Task: estimate the r2SCAN result for tetragonal ordered Al0.8Ga0.2 in No. 87.
Answer: D_calc 3.659 g/cc, mean NN distance 2.801 Å, cell parameter a 6.304 Å, c-axis length 4.058 Å and ⟨d⟩ from the Ga site to its 12 NNs 2.840 Å

Q: What does r2SCAN+D3(BJ) give for tetragonal KTlS2 in No. 140?
A: The volume is 25.4 A^3/atom.